Simulation summary

crystal	system	method	avg. d(Cr–O_phosphoryl) [angstrom]	average Cr–OH₂ bond length [angstrom]	number of H-bonds donated by the solute to the outer waters	hydrogen-bond number N_HB (donor: outer waters, acceptor: solute)
[Cr(H₂PO₄)₂(H₂O)₄]⁺ in aqueous solution	octahedral, quartet, ligand bound by 2 phosphoryl O, protonated at phosphoryl O ×4; ligand, in any protonation state: phosphate	B3LYP-D4/C-PCM with 12 explicit outer waters	1.950	2.015	8	5